First-principles data

We ran transition-state theory on rev-vdW-DF2//r²SCAN+rVV10 on the etch step (*O)3Si(OH) + HF(g) + HF(g) → (*O)2SiF(OH) + *OH + HF(g) (HF breaking the Si-O back bond, with a second HF as the proton's relay) on trimethylsilylated amorphous SiO₂ (2.1 OSi(CH3)3 nm⁻², 2.1 OH nm⁻²) (four-coordinate Si site, Si-O = 1.60/1.61/1.62/1.65 Å in the initial state, 1.60 Å bond dissociates, 1.45 nm² periodic cell) (remark: r2SCAN+rVV10 missed its lab check on barriers; a higher saddle may lie on the way; one patch of a glass that a learned potential made; one site of one small amorphous model; the products lie above the transition state) and found that its log10 of the elementary-step rate constant in s⁻¹ from the adsorbed state at T = 25 °C is -11.3, its log10 of the elementary-step rate constant in s⁻¹ from the adsorbed state at T = 250 °C is -1.8 and its log10 of the elementary-step rate constant in s⁻¹ from the adsorbed state at T = 600 °C is 3.2.